First-principles data

nickel silicide NiSi, thin (001)-oriented layer, about 11 Å thick, with Ir for the outermost Ni by optB88-vdW -> workfunction 4.98 eV
La3GeN, thin (100)-oriented layer, about 10 Å thick (on the ordered crystal's own axes) by PBEsol -> workfunction 2.07 eV